Relaxed structures from a DFT study of the ligand transfer F* + CCl4 → Cl* + CFCl3, which hands Cl to a top Hf atom (originally bonded to 6 F) on amorphous HfF4

They can include metastable forms and reference structures, such as a clean host or a free molecule. Learned potentials proposed many of the starting structures, and made any amorphous part.

A slab (CCl4F84Hf21), relaxed in r2SCAN+rVV10 with the first 41 atoms held:
110
Lattice="11.8 0 0 0 11.8 0 0 0 27.5" pbc="T T F"
F 5.717 9.584 6
F 1.492 7.548 6.907
F 9.397 2.659 7.144
F 1.214 11.111 7.293
F 5.964 4.958 7.647
F 2.848 3.16 7.697
F 9.274 11.02 7.718
F 5.382 11.571 7.737
F 3.58 6.214 7.822
F 3.494 8.928 7.803
Hf 5.394 9.531 7.841
F 5.854 7.575 8.051
F 11.416 1.073 8.326
F 5.754 2.096 8.572
F 0.294 3.442 8.555
F 7.288 9.639 8.612
F 8.407 6.707 8.658
Hf 2.073 7.484 8.687
Hf 10.201 2.698 8.822
F 10.072 4.825 8.817
F 11.653 7.276 8.796
F 3.118 0.094 8.944
F 1.584 5.478 9.087
Hf 5.205 5.897 9.073
Hf 1.021 11.507 9.11
F 1.482 9.423 9.271
Hf 2.189 3.504 9.42
Hf 8.826 10.73 9.517
Hf 5.036 0.693 9.615
F 9.318 0.978 9.594
F 9.474 8.8 9.646
Hf 9.971 6.732 9.745
F 4.931 10.3 9.732
F 11.016 10.793 9.744
F 8.427 3.249 9.844
F 3.878 7.447 9.807
F 1.375 1.622 9.867
F 7.02 11.754 9.894
F 3.743 4.77 10.005
F 3.712 2.307 10.123
F 6.196 4.356 10.172
F 6.271 6.858 10.531
F 10.865 2.773 10.876
F 1.663 7.305 10.866
F 10.922 5.337 10.999
F 1.722 11.225 11.118
F 6.027 1.936 11.17
F 11.098 7.782 11.226
F 1.293 3.806 11.307
F 8.686 6.677 11.335
F 4.181 0.211 11.489
Hf 7.347 3.412 11.543
F 7.384 8.932 11.526
F 9.032 11.045 11.598
F 8.418 1.66 12.014
F 11.302 0.41 12.111
F 9.158 4.104 12.205
F 6.889 5.198 12.362
Hf 11.331 3.987 12.483
Hf 6.957 7.313 12.491
F 2.279 9.222 12.47
F 4.915 7.171 12.634
Hf 0.8 7.769 12.626
F 0.635 5.702 12.842
F 11.572 9.572 12.822
Hf 2.888 11.139 12.78
F 4.582 10.025 12.926
F 2.384 1.348 13.045
Hf 9.683 0.488 13.11
F 4.214 4.461 13.299
F 10.496 2.39 13.459
F 6.841 2.992 13.52
F 2.52 6.949 13.566
F 10.861 7.334 13.625
F 4.652 1.629 13.722
F 1.093 3.359 13.742
F 8.459 7.016 13.861
F 6.62 8.837 13.914
F 9.494 10.431 14.039
F 6.451 11.544 13.972
F 1.306 11.017 14.105
F 10.435 4.863 14.207
Hf 3.079 2.898 14.319
F 6.17 6.273 14.425
Hf 4.187 6.247 14.501
F 8.349 1.164 14.597
F 0.932 8.52 14.684
F 3.642 11.219 14.718
F 10.963 0.285 14.762
Hf 11.411 10.07 14.909
Hf 6.362 1.673 15.038
F 4.266 8.351 14.968
Hf 5.391 10.075 14.981
F 2.753 4.755 15.128
Hf 9.947 6.533 15.305
F 4.861 3.09 15.5
F 10.158 8.559 15.696
F 2.477 1.939 15.804
F 5.537 0.181 16.12
F 11.522 6.244 16.314
F 8.584 5.924 16.447
F 4.426 6.161 16.363
F 6.497 9.554 16.415
F 7.158 2.422 16.556
F 0.118 10.403 16.683
Cl 3.412 10.277 17.355
Cl 1.999 7.746 17.651
C 3.105 8.857 18.452
Cl 4.63 8.083 18.823
Cl 2.355 9.499 19.914

A slab (CCl4F84Hf21), relaxed in r2SCAN+rVV10 with the first 41 atoms held:
110
Lattice="11.8 0 0 0 11.8 0 0 0 27.5" pbc="T T F"
F 5.717 9.584 6
F 1.492 7.548 6.907
F 9.397 2.659 7.144
F 1.214 11.111 7.293
F 5.964 4.958 7.647
F 2.848 3.16 7.697
F 9.274 11.02 7.718
F 5.382 11.571 7.737
F 3.58 6.214 7.822
F 3.494 8.928 7.803
Hf 5.394 9.531 7.841
F 5.854 7.575 8.051
F 11.416 1.073 8.326
F 5.754 2.096 8.572
F 0.294 3.442 8.555
F 7.288 9.639 8.612
F 8.407 6.707 8.658
Hf 2.073 7.484 8.687
Hf 10.201 2.698 8.822
F 10.072 4.825 8.817
F 11.653 7.276 8.796
F 3.118 0.094 8.944
F 1.584 5.478 9.087
Hf 5.205 5.897 9.073
Hf 1.021 11.507 9.11
F 1.482 9.423 9.271
Hf 2.189 3.504 9.42
Hf 8.826 10.73 9.517
Hf 5.036 0.693 9.615
F 9.318 0.978 9.594
F 9.474 8.8 9.646
Hf 9.971 6.732 9.745
F 4.931 10.3 9.732
F 11.016 10.793 9.744
F 8.427 3.249 9.844
F 3.878 7.447 9.807
F 1.375 1.622 9.867
F 7.02 11.754 9.894
F 3.743 4.77 10.005
F 3.712 2.307 10.123
F 6.196 4.356 10.172
F 6.273 6.846 10.537
F 10.865 2.77 10.876
F 1.661 7.323 10.863
F 10.915 5.33 10.994
F 1.721 11.215 11.131
F 6.021 1.928 11.169
F 11.092 7.776 11.23
F 1.29 3.812 11.302
F 8.685 6.652 11.336
F 4.15 0.237 11.476
Hf 7.341 3.404 11.541
F 7.394 8.906 11.534
F 9.024 11.044 11.599
F 8.41 1.654 12.018
F 11.286 0.412 12.111
F 9.148 4.09 12.204
F 6.875 5.179 12.384
Hf 11.333 3.988 12.479
Hf 6.973 7.287 12.496
F 2.308 9.225 12.495
Hf 0.802 7.778 12.627
F 4.942 7.164 12.656
F 0.618 5.715 12.832
F 11.582 9.582 12.811
Hf 2.888 11.151 12.793
F 4.638 10.097 12.87
F 2.374 1.359 13.035
Hf 9.673 0.487 13.116
F 4.182 4.449 13.296
F 10.506 2.391 13.462
F 6.792 2.956 13.505
F 2.519 6.928 13.538
F 10.859 7.365 13.634
F 1.106 3.377 13.736
F 4.612 1.502 13.802
F 8.455 6.954 13.877
F 6.684 8.812 13.931
F 9.484 10.427 14.032
F 6.554 11.539 13.964
F 1.279 11.058 14.075
F 10.427 4.88 14.176
Hf 3.079 2.89 14.321
F 6.132 6.226 14.493
Hf 4.161 6.261 14.53
F 8.376 1.223 14.617
F 0.955 8.536 14.676
F 10.943 0.276 14.771
F 3.583 11.009 14.786
F 4.251 8.385 14.873
Hf 5.425 10.073 14.905
Hf 11.412 10.066 14.903
Hf 6.373 1.658 15.052
F 2.776 4.735 15.161
Hf 9.975 6.529 15.321
F 4.891 3.101 15.462
F 10.152 8.569 15.698
F 2.496 1.918 15.803
F 5.52 0.129 16.07
F 11.588 6.29 16.265
F 4.233 6.344 16.405
Cl 11.075 2.989 16.528
F 8.637 5.944 16.506
F 6.218 9.455 16.494
F 7.116 2.349 16.621
F 0.161 10.391 16.664
Cl 1.436 4.098 18.117
C 11.774 3.112 18.17
Cl 0.362 1.483 18.735
Cl 10.581 3.861 19.238

A slab (CCl4F84Hf21), relaxed in r2SCAN+rVV10 with the first 41 atoms held:
110
Lattice="11.8 0 0 0 11.8 0 0 0 27.5" pbc="T T F"
F 5.717 9.584 6
F 1.492 7.548 6.907
F 9.397 2.659 7.144
F 1.214 11.111 7.293
F 5.964 4.958 7.647
F 2.848 3.16 7.697
F 9.274 11.02 7.718
F 5.382 11.571 7.737
F 3.58 6.214 7.822
F 3.494 8.928 7.803
Hf 5.394 9.531 7.841
F 5.854 7.575 8.051
F 11.416 1.073 8.326
F 5.754 2.096 8.572
F 0.294 3.442 8.555
F 7.288 9.639 8.612
F 8.407 6.707 8.658
Hf 2.073 7.484 8.687
Hf 10.201 2.698 8.822
F 10.072 4.825 8.817
F 11.653 7.276 8.796
F 3.118 0.094 8.944
F 1.584 5.478 9.087
Hf 5.205 5.897 9.073
Hf 1.021 11.507 9.11
F 1.482 9.423 9.271
Hf 2.189 3.504 9.42
Hf 8.826 10.73 9.517
Hf 5.036 0.693 9.615
F 9.318 0.978 9.594
F 9.474 8.8 9.646
Hf 9.971 6.732 9.745
F 4.931 10.3 9.732
F 11.016 10.793 9.744
F 8.427 3.249 9.844
F 3.878 7.447 9.807
F 1.375 1.622 9.867
F 7.02 11.754 9.894
F 3.743 4.77 10.005
F 3.712 2.307 10.123
F 6.196 4.356 10.172
F 6.272 6.846 10.537
F 10.865 2.77 10.876
F 1.662 7.326 10.863
F 10.914 5.33 10.993
F 1.721 11.215 11.132
F 6.021 1.928 11.168
F 11.092 7.775 11.232
F 1.291 3.811 11.303
F 8.684 6.652 11.335
F 4.15 0.239 11.475
Hf 7.341 3.404 11.541
F 7.392 8.907 11.534
F 9.023 11.043 11.598
F 8.409 1.654 12.017
F 11.285 0.413 12.109
F 9.148 4.088 12.205
F 6.875 5.178 12.384
Hf 11.333 3.989 12.479
Hf 6.972 7.287 12.497
F 2.312 9.226 12.499
Hf 0.804 7.779 12.627
F 4.94 7.166 12.653
F 0.618 5.716 12.829
F 11.585 9.583 12.81
Hf 2.889 11.154 12.794
F 4.64 10.102 12.871
F 2.374 1.362 13.034
Hf 9.673 0.487 13.115
F 4.183 4.45 13.295
F 10.508 2.391 13.462
F 6.79 2.954 13.504
F 2.517 6.927 13.541
F 10.864 7.369 13.638
F 1.107 3.381 13.739
F 4.611 1.496 13.804
F 8.458 6.96 13.872
F 6.682 8.812 13.931
F 9.486 10.427 14.031
F 6.559 11.538 13.968
F 1.278 11.063 14.073
F 10.426 4.884 14.172
Hf 3.081 2.891 14.322
F 6.137 6.233 14.487
Hf 4.164 6.262 14.529
F 8.377 1.225 14.615
F 0.958 8.54 14.677
F 10.942 0.278 14.769
F 3.579 11.003 14.789
F 4.25 8.384 14.875
Hf 5.424 10.072 14.907
Hf 11.414 10.069 14.903
Hf 6.374 1.654 15.051
F 2.781 4.735 15.165
Hf 9.974 6.53 15.32
F 4.895 3.1 15.46
F 10.157 8.569 15.699
F 2.5 1.92 15.805
F 5.516 0.126 16.068
F 11.58 6.274 16.271
F 4.247 6.342 16.403
Cl 11.081 2.954 16.526
F 8.625 5.955 16.497
F 6.217 9.452 16.494
F 7.115 2.336 16.626
F 0.162 10.399 16.662
C 11.65 3.226 18.199
Cl 1.391 4.084 18.165
Cl 0.049 1.657 18.986
Cl 10.442 4.188 19.059

A slab (CCl4F84Hf21), relaxed in r2SCAN+rVV10 with the first 41 atoms held:
110
Lattice="11.8 0 0 0 11.8 0 0 0 27.5" pbc="T T F"
F 5.717 9.584 6
F 1.492 7.548 6.907
F 9.397 2.659 7.144
F 1.214 11.111 7.293
F 5.964 4.958 7.647
F 2.848 3.16 7.697
F 9.274 11.02 7.718
F 5.382 11.571 7.737
F 3.58 6.214 7.822
F 3.494 8.928 7.803
Hf 5.394 9.531 7.841
F 5.854 7.575 8.051
F 11.416 1.073 8.326
F 5.754 2.096 8.572
F 0.294 3.442 8.555
F 7.288 9.639 8.612
F 8.407 6.707 8.658
Hf 2.073 7.484 8.687
Hf 10.201 2.698 8.822
F 10.072 4.825 8.817
F 11.653 7.276 8.796
F 3.118 0.094 8.944
F 1.584 5.478 9.087
Hf 5.205 5.897 9.073
Hf 1.021 11.507 9.11
F 1.482 9.423 9.271
Hf 2.189 3.504 9.42
Hf 8.826 10.73 9.517
Hf 5.036 0.693 9.615
F 9.318 0.978 9.594
F 9.474 8.8 9.646
Hf 9.971 6.732 9.745
F 4.931 10.3 9.732
F 11.016 10.793 9.744
F 8.427 3.249 9.844
F 3.878 7.447 9.807
F 1.375 1.622 9.867
F 7.02 11.754 9.894
F 3.743 4.77 10.005
F 3.712 2.307 10.123
F 6.196 4.356 10.172
F 6.273 6.846 10.537
F 10.865 2.77 10.876
F 1.661 7.323 10.863
F 10.915 5.33 10.994
F 1.721 11.215 11.131
F 6.021 1.928 11.169
F 11.092 7.776 11.23
F 1.29 3.812 11.302
F 8.685 6.653 11.336
F 4.15 0.237 11.477
Hf 7.341 3.404 11.541
F 7.394 8.907 11.534
F 9.024 11.044 11.599
F 8.41 1.654 12.018
F 11.286 0.412 12.111
F 9.149 4.09 12.204
F 6.875 5.179 12.384
Hf 11.333 3.988 12.479
Hf 6.973 7.287 12.496
F 2.308 9.225 12.495
Hf 0.802 7.777 12.627
F 4.942 7.165 12.656
F 0.618 5.715 12.832
F 11.582 9.582 12.811
Hf 2.888 11.151 12.792
F 4.638 10.096 12.87
F 2.374 1.358 13.036
Hf 9.673 0.487 13.116
F 4.182 4.45 13.296
F 10.506 2.391 13.462
F 6.793 2.957 13.505
F 2.519 6.928 13.537
F 10.858 7.365 13.634
F 1.107 3.377 13.736
F 4.613 1.503 13.802
F 8.455 6.954 13.877
F 6.684 8.812 13.931
F 9.484 10.427 14.032
F 6.554 11.54 13.963
F 1.279 11.057 14.076
F 10.427 4.88 14.176
Hf 3.079 2.891 14.321
F 6.132 6.226 14.494
Hf 4.161 6.261 14.53
F 8.376 1.222 14.617
F 0.955 8.536 14.676
F 10.944 0.276 14.771
F 3.584 11.01 14.786
F 4.251 8.385 14.873
Hf 5.426 10.073 14.905
Hf 11.412 10.066 14.903
Hf 6.373 1.659 15.052
F 2.776 4.735 15.161
Hf 9.975 6.528 15.321
F 4.891 3.101 15.463
F 10.151 8.568 15.698
F 2.496 1.919 15.803
F 5.52 0.13 16.07
F 11.589 6.29 16.264
F 4.233 6.345 16.405
Cl 11.077 2.989 16.527
F 8.638 5.943 16.506
F 6.218 9.455 16.494
F 7.117 2.35 16.621
F 0.161 10.39 16.664
Cl 1.435 4.098 18.12
C 11.776 3.107 18.169
Cl 0.369 1.477 18.728
Cl 10.582 3.848 19.241

A slab (CCl4F84Hf21), relaxed in r2SCAN+rVV10 with the first 41 atoms held:
110
Lattice="11.8 0 0 0 11.8 0 0 0 27.5" pbc="T T F"
F 5.717 9.584 6
F 1.492 7.548 6.907
F 9.397 2.659 7.144
F 1.214 11.111 7.293
F 5.964 4.958 7.647
F 2.848 3.16 7.697
F 9.274 11.02 7.718
F 5.382 11.571 7.737
F 3.58 6.214 7.822
F 3.494 8.928 7.803
Hf 5.394 9.531 7.841
F 5.854 7.575 8.051
F 11.416 1.073 8.326
F 5.754 2.096 8.572
F 0.294 3.442 8.555
F 7.288 9.639 8.612
F 8.407 6.707 8.658
Hf 2.073 7.484 8.687
Hf 10.201 2.698 8.822
F 10.072 4.825 8.817
F 11.653 7.276 8.796
F 3.118 0.094 8.944
F 1.584 5.478 9.087
Hf 5.205 5.897 9.073
Hf 1.021 11.507 9.11
F 1.482 9.423 9.271
Hf 2.189 3.504 9.42
Hf 8.826 10.73 9.517
Hf 5.036 0.693 9.615
F 9.318 0.978 9.594
F 9.474 8.8 9.646
Hf 9.971 6.732 9.745
F 4.931 10.3 9.732
F 11.016 10.793 9.744
F 8.427 3.249 9.844
F 3.878 7.447 9.807
F 1.375 1.622 9.867
F 7.02 11.754 9.894
F 3.743 4.77 10.005
F 3.712 2.307 10.123
F 6.196 4.356 10.172
F 6.272 6.846 10.538
F 10.865 2.77 10.876
F 1.662 7.324 10.862
F 10.913 5.33 10.994
F 1.721 11.214 11.131
F 6.021 1.927 11.168
F 11.093 7.775 11.23
F 1.291 3.812 11.303
F 8.684 6.653 11.336
F 4.15 0.238 11.475
Hf 7.341 3.404 11.541
F 7.392 8.907 11.54
F 9.023 11.042 11.599
F 8.409 1.653 12.017
F 11.285 0.412 12.109
F 9.148 4.088 12.205
F 6.875 5.178 12.384
Hf 11.333 3.988 12.479
Hf 6.973 7.285 12.499
F 2.312 9.226 12.496
Hf 0.804 7.778 12.626
F 4.941 7.165 12.656
F 0.616 5.716 12.832
F 11.585 9.583 12.808
Hf 2.89 11.152 12.792
F 4.641 10.101 12.871
F 2.374 1.362 13.032
Hf 9.673 0.486 13.115
F 4.182 4.449 13.293
F 10.507 2.39 13.462
F 6.79 2.953 13.504
F 2.517 6.926 13.537
F 10.861 7.37 13.635
F 1.106 3.378 13.739
F 4.611 1.493 13.804
F 8.457 6.953 13.876
F 6.683 8.809 13.938
F 9.486 10.425 14.031
F 6.56 11.535 13.971
F 1.277 11.064 14.071
F 10.425 4.881 14.173
Hf 3.081 2.889 14.319
F 6.134 6.227 14.491
Hf 4.161 6.26 14.529
F 8.378 1.225 14.617
F 0.958 8.539 14.674
F 10.942 0.278 14.77
F 3.577 11.002 14.788
F 4.247 8.383 14.872
Hf 5.421 10.071 14.908
Hf 11.415 10.068 14.901
Hf 6.374 1.654 15.051
F 2.78 4.732 15.163
Hf 9.979 6.529 15.32
F 4.894 3.099 15.458
F 10.161 8.567 15.7
F 2.502 1.918 15.803
F 5.512 0.127 16.067
F 11.593 6.275 16.259
F 4.237 6.343 16.404
F 8.635 5.964 16.506
F 6.198 9.453 16.504
F 7.113 2.333 16.628
Cl 11.082 2.956 16.56
F 0.165 10.396 16.66
Cl 1.418 4.122 18.14
C 11.66 3.301 18.217
Cl 10.474 4.331 19.029
Cl 0.027 1.771 19.085

A slab (CCl4F84Hf21), relaxed in r2SCAN+rVV10 with the first 41 atoms held:
110
Lattice="11.8 0 0 0 11.8 0 0 0 27.5" pbc="T T F"
F 5.717 9.584 6
F 1.492 7.548 6.907
F 9.397 2.659 7.144
F 1.214 11.111 7.293
F 5.964 4.958 7.647
F 2.848 3.16 7.697
F 9.274 11.02 7.718
F 5.382 11.571 7.737
F 3.58 6.214 7.822
F 3.494 8.928 7.803
Hf 5.394 9.531 7.841
F 5.854 7.575 8.051
F 11.416 1.073 8.326
F 5.754 2.096 8.572
F 0.294 3.442 8.555
F 7.288 9.639 8.612
F 8.407 6.707 8.658
Hf 2.073 7.484 8.687
Hf 10.201 2.698 8.822
F 10.072 4.825 8.817
F 11.653 7.276 8.796
F 3.118 0.094 8.944
F 1.584 5.478 9.087
Hf 5.205 5.897 9.073
Hf 1.021 11.507 9.11
F 1.482 9.423 9.271
Hf 2.189 3.504 9.42
Hf 8.826 10.73 9.517
Hf 5.036 0.693 9.615
F 9.318 0.978 9.594
F 9.474 8.8 9.646
Hf 9.971 6.732 9.745
F 4.931 10.3 9.732
F 11.016 10.793 9.744
F 8.427 3.249 9.844
F 3.878 7.447 9.807
F 1.375 1.622 9.867
F 7.02 11.754 9.894
F 3.743 4.77 10.005
F 3.712 2.307 10.123
F 6.196 4.356 10.172
F 6.272 6.844 10.54
F 10.867 2.773 10.873
F 1.666 7.322 10.865
F 10.914 5.333 10.994
F 1.726 11.214 11.131
F 6.019 1.925 11.167
F 11.1 7.782 11.221
F 1.292 3.816 11.307
F 8.687 6.655 11.341
F 4.154 0.238 11.476
Hf 7.34 3.401 11.539
F 7.39 8.902 11.545
F 9.021 11.039 11.599
F 8.407 1.651 12.014
F 11.284 0.409 12.103
F 9.145 4.087 12.196
F 6.874 5.174 12.385
Hf 11.329 3.99 12.482
Hf 6.971 7.28 12.503
F 2.317 9.227 12.499
Hf 0.804 7.782 12.625
F 4.939 7.165 12.657
F 0.603 5.723 12.842
F 11.595 9.594 12.803
Hf 2.895 11.154 12.793
F 4.644 10.101 12.874
F 2.373 1.366 13.026
Hf 9.674 0.488 13.112
F 4.175 4.452 13.29
F 10.506 2.387 13.451
F 6.784 2.947 13.5
F 2.515 6.925 13.54
F 10.842 7.393 13.613
F 1.101 3.384 13.745
F 4.605 1.484 13.807
F 8.455 6.942 13.889
F 6.683 8.803 13.94
F 9.495 10.422 14.032
F 6.557 11.531 13.971
F 1.281 11.072 14.071
F 10.404 4.869 14.169
Hf 3.081 2.893 14.311
F 6.132 6.225 14.487
Hf 4.158 6.262 14.535
F 8.374 1.219 14.612
F 0.957 8.543 14.672
F 10.941 0.287 14.768
F 3.578 10.998 14.791
F 4.245 8.381 14.878
Hf 5.423 10.067 14.912
Hf 11.422 10.076 14.895
Hf 6.372 1.65 15.05
F 2.786 4.732 15.173
Hf 9.997 6.539 15.308
F 4.893 3.096 15.452
F 10.19 8.567 15.72
F 2.485 1.943 15.802
F 5.516 0.124 16.072
F 11.677 6.211 16.095
F 4.258 6.34 16.409
F 8.705 5.904 16.519
F 6.218 9.446 16.498
F 7.119 2.344 16.618
F 0.176 10.44 16.649
Cl 1.821 5.738 18.649
Cl 0.358 8.231 18.617
Cl 10.761 5.751 19.157
C 0.488 6.633 19.383
Cl 0.79 6.838 21.116

A slab (CCl4F84Hf21), relaxed in r2SCAN+rVV10 with the first 41 atoms held:
110
Lattice="11.8 0 0 0 11.8 0 0 0 27.5" pbc="T T F"
F 5.717 9.584 6
F 1.492 7.548 6.907
F 9.397 2.659 7.144
F 1.214 11.111 7.293
F 5.964 4.958 7.647
F 2.848 3.16 7.697
F 9.274 11.02 7.718
F 5.382 11.571 7.737
F 3.58 6.214 7.822
F 3.494 8.928 7.803
Hf 5.394 9.531 7.841
F 5.854 7.575 8.051
F 11.416 1.073 8.326
F 5.754 2.096 8.572
F 0.294 3.442 8.555
F 7.288 9.639 8.612
F 8.407 6.707 8.658
Hf 2.073 7.484 8.687
Hf 10.201 2.698 8.822
F 10.072 4.825 8.817
F 11.653 7.276 8.796
F 3.118 0.094 8.944
F 1.584 5.478 9.087
Hf 5.205 5.897 9.073
Hf 1.021 11.507 9.11
F 1.482 9.423 9.271
Hf 2.189 3.504 9.42
Hf 8.826 10.73 9.517
Hf 5.036 0.693 9.615
F 9.318 0.978 9.594
F 9.474 8.8 9.646
Hf 9.971 6.732 9.745
F 4.931 10.3 9.732
F 11.016 10.793 9.744
F 8.427 3.249 9.844
F 3.878 7.447 9.807
F 1.375 1.622 9.867
F 7.02 11.754 9.894
F 3.743 4.77 10.005
F 3.712 2.307 10.123
F 6.196 4.356 10.172
F 6.273 6.858 10.53
F 10.866 2.772 10.876
F 1.663 7.307 10.866
F 10.922 5.336 10.997
F 1.721 11.226 11.119
F 6.026 1.935 11.171
F 11.097 7.779 11.228
F 1.294 3.807 11.307
F 8.688 6.677 11.336
F 4.178 0.213 11.488
Hf 7.346 3.41 11.543
F 7.386 8.933 11.525
F 9.032 11.047 11.598
F 8.415 1.659 12.016
F 11.3 0.41 12.115
F 9.158 4.101 12.202
F 6.893 5.198 12.359
Hf 11.331 3.987 12.482
Hf 6.959 7.313 12.489
F 2.282 9.223 12.47
F 4.914 7.174 12.627
Hf 0.8 7.77 12.627
F 0.632 5.704 12.841
F 11.57 9.571 12.819
Hf 2.888 11.141 12.781
F 4.587 10.031 12.925
F 2.384 1.352 13.044
Hf 9.681 0.489 13.112
F 4.214 4.46 13.292
F 10.496 2.391 13.46
F 6.835 2.992 13.52
F 2.521 6.95 13.563
F 10.86 7.338 13.631
F 4.648 1.616 13.732
F 1.092 3.362 13.743
F 8.466 7.017 13.864
F 6.621 8.837 13.911
F 9.491 10.431 14.037
F 6.458 11.544 13.975
F 1.298 11.027 14.095
F 10.428 4.87 14.197
Hf 3.079 2.898 14.318
F 6.172 6.278 14.408
Hf 4.189 6.246 14.491
F 8.349 1.172 14.601
F 0.939 8.528 14.679
F 3.631 11.198 14.725
F 10.956 0.284 14.768
Hf 11.41 10.069 14.906
Hf 6.362 1.673 15.04
F 4.269 8.349 14.97
Hf 5.394 10.074 14.979
F 2.755 4.758 15.122
Hf 9.949 6.533 15.304
F 4.864 3.097 15.493
F 10.157 8.558 15.694
F 2.479 1.943 15.805
F 5.528 0.179 16.116
F 11.577 6.273 16.227
F 4.448 6.146 16.35
F 6.504 9.554 16.41
F 7.145 2.409 16.572
F 0.13 10.395 16.678
Cl 8.357 5.748 16.793
Cl 3.455 10.256 17.395
Cl 2.03 7.717 17.656
C 3.168 8.8 18.442
Cl 4.686 8.024 18.817
F 2.616 9.268 19.562
